DFT results

Calculations on a defect pair of the O vacancy and F substituting for O (V_O–F_O) in ferroelectric orthorhombic hafnia (charge 0, spin 1/2, on the O site with 3 Hf at a mean 2.10 Å and the O site with 4 Hf at a mean 2.18 Å, about C1 symmetry, nucleus: O with 3 Hf at 2.03 to 2.12 Å, 4.37 Å from the atom with the most spin) with HSE06 (remark: the electron may be partly the host's own) yield an isotropic ¹⁷O hyperfine constant A_iso of -6.04 MHz, a uniaxial hyperfine constant b of the oxygen-17 nucleus (A∥ = a + 2b) of -1.88 MHz, a ¹⁷O C_Q of 1.49 MHz, an asymmetry parameter of the electric-field-gradient (EFG) tensor of 0.77, an atomic spin population (Voronoi partitioning) of 0.028 electrons and a s-projected spin magnetization within the atom's PAW sphere of 0.001 electrons. Calculations on a defect pair of Y substituting for Al and Ga substituting for Al (Y_Al–Ga_Al) in α-aluminum oxide (R-3c, No. 167) (charge -1, spin 1/2, about C1 symmetry, nucleus: O with 2 Al at 1.70 to 1.78 Å and 1 Y at 2.03 Å, 2.39 Å from the atom with the most spin) with r2SCAN on HSE06 geometries (remark: this charge is never the stable one; in a test radical the isotropic part was over 25% off the all-electron value) yield an isotropic ¹⁷O hyperfine constant A_iso of -80.5 MHz and a uniaxial hyperfine constant b of the oxygen-17 nucleus (A∥ = a + 2b) of -13.5 MHz. Calculations on a defect pair of N substituting for O and La substituting for Zr (N_O–La_Zr) in monoclinic zirconium dioxide (charge +3, spin 1/2, on the O site with 3 Zr at a mean 2.09 Å, about C1 symmetry, nucleus: O with 1 N at 1.34 Å, 2 Zr at 2.19 to 2.44 Å and 1 La at 2.40 Å, 1.34 Å from the atom with the most spin) with DD-PBE0 on HSE06 geometries yield an isotropic ¹⁷O hyperfine constant A_iso of -14.6 MHz, a uniaxial hyperfine constant b of the oxygen-17 nucleus (A∥ = a + 2b) of -28.3 MHz, a ¹⁷O C_Q of -11.7 MHz and an atomic spin population (Voronoi partitioning) of 0.154 electrons.